{"compound": "gas-phase reaction MoOF4 + SiH4 → Mo(O)HF3 + SiH3F", "method": "ωB97M(2)//PBE0-D3(BJ)", "remark": "not checked against measurements", "single-step enthalpy of the transition state relative to separated reactants at 298 K [kJ/mol]": 91.4}
{"compound": "the gas-phase reaction MoHCl3(thf)2 → MoCl2(thf)2 + HCl", "system": "thf: tetrahydrofuran", "method": "PBE0-D3(BJ)", "remark": "not checked against measurements; the products need a change of spin", "ΔH‡ (298 K), one step [kJ/mol]": 191.9, "single-step entropy of the transition state relative to the reactants at 298 K and 1 bar [J/(mol K)]": 26}
{"compound": "gas-phase reaction GaMe2(NHMe) → GaHMe2 + HN=CH2", "method": "PBE0-D3(BJ)", "remark": "not checked against measurements; the saddle lies below the separated products", "ΔH‡ (298 K), one step [kJ/mol]": 159.9, "single-step entropy of the transition state relative to the reactants at 298 K and 1 bar [J/(mol K)]": -15}
{"compound": "gas-phase reaction BiMe3 + NH3 → BiMe2(NH2) + CH4", "method": "r²SCAN-D4//PBE0-D3(BJ)", "remark": "not checked against measurements; the barrier from the reactants' complex may be much higher", "single-step enthalpy of the transition state relative to separated reactants at 298 K [kJ/mol]": 159.1}
{"compound": "gas-phase reaction Co(CH2CHCH2)(CO)3 + HCOOH → Co(HCOO)(CO)3 + CH3CHCH2", "method": "PW6B95-D3(BJ)//ωB97X-D3(BJ)", "remark": "the same calculation in ωB97M-V missed its lab check on activation energies", "Δ‡H at 298 K (singlet PES, referenced to separated reactants) [kJ/mol]": 113.7}
{"compound": "the gas-phase reaction BCl2(NEt2) → BCl2(NHEt) + C2H4", "method": "PBE0-D3(BJ)", "remark": "not checked against measurements", "ΔH‡ (298 K), one step [kJ/mol]": 335.0, "single-step entropy of the transition state relative to the reactants at 298 K and 1 bar [J/(mol K)]": 16}
{"compound": "the gas-phase reaction WCl5 + SiH4 → WHCl4 + SiH3Cl", "method": "ωB97M(2)//PBE0-D3(BJ)", "remark": "not checked against measurements; spin-orbit coupling is treated only roughly", "single-step enthalpy of the transition state relative to separated reactants at 298 K [kJ/mol]": 59.3}
{"compound": "abstraction reaction IrH(CO)4 + CH3 → Ir(CO)4 + CH4 in the gas phase", "method": "r²SCAN-D4//ωB97X-D3(BJ)", "remark": "the same calculation in ωB97M-V missed its lab check on activation energies; strong spin-orbit coupling is left out", "enthalpy of the doublet transition state relative to the separated reactants at 298 K [kJ/mol]": -4.1}
{"compound": "the gas-phase reaction In(NiPr2)3 → In(NHiPr)(NiPr2)2 + propene", "method": "ωB97M(2)//PBE0-D3(BJ)", "remark": "not checked against measurements", "ΔH‡ (298 K), one step [kJ/mol]": 245.9}
{"compound": "gas-phase oxidative addition Ru(PhEt) + HI → RuH(PhEt)I", "system": "PhEt: ethylbenzene", "method": "PBE0-D3(BJ)//ωB97X-D3(BJ) (ωB97X-V for some structures)", "remark": "the same calculation in ωB97M-V missed its lab check on activation energies", "activation enthalpy at 298 K relative to the separated reactants on the triplet surface [kJ/mol]": -69.1}
{"compound": "gas-phase reaction Hf(nPr)(NMe2)3 → HfH(NMe2)3 + propene", "method": "r²SCAN-D4//PBE0-D3(BJ)", "remark": "not checked against measurements", "ΔH‡ (298 K), one step [kJ/mol]": 127.4}
{"compound": "gas-phase reaction RuF5 + N2H4 → Ru(NH2NH)F4 + HF", "method": "ωB97M-V//ωB97X-D3(BJ)", "remark": "this method missed its lab check on activation energies", "quartet-path enthalpy barrier at 298 K measured from the separated reactants [kJ/mol]": -119.3}
{"compound": "the gas-phase reaction HfCl4 + Si(OCH3)(OSiH3)3 → Hf(OSi(OSiH3)3)Cl3 + CH3Cl", "system": "second reactant: a molecular model of a methoxy group; surface modeled: silica", "method": "PW6B95-D3(BJ)//ωB97X-D3(BJ)", "remark": "not checked against measurements; another of the model's groups binds in the highest saddle, which may lie too low", "Δ‡H at 298 K (singlet PES, referenced to separated reactants) [kJ/mol]": 119.1}
{"compound": "gas-phase reaction W(O)HF3 → WOF2 + HF", "method": "ωB97M(2)//PBE0-D3(BJ)", "remark": "not checked against measurements", "ΔH‡ (298 K), one step [kJ/mol]": 217.5}
{"compound": "gas-phase reaction RuO4 + SiH3NHSiH3 → RuO3(N(SiH3)2)(OH)", "system": "second reactant: a molecular model of an imide bridge; surface modeled: silicon nitride", "method": "CCSD(T)//ωB97X-D3(BJ)", "remark": "not checked against measurements; spin-contaminated; part of the path wasn't followed, so the barrier may be higher", "Δ‡H at 298 K (singlet PES, referenced to separated reactants) [kJ/mol]": 110.5}
{"compound": "the gas-phase reaction SiH3(NSi2H6) → SiH(NSi2H6) + H2", "system": "NSi2H6: disilylamido", "method": "ωB97M-V//PBE0-D3(BJ)", "remark": "this method missed its lab check", "ΔH‡ (298 K), one step [kJ/mol]": 255.2, "one-step free-energy barrier, ΔG‡, at T = 298 K and p = 1 bar [kJ/mol]": 252, "one-step free-energy barrier, ΔG‡, at T = 500 K and p = 1 bar [kJ/mol]": 249, "one-step free-energy barrier, ΔG‡, at T = 700 K and p = 1 bar [kJ/mol]": 247}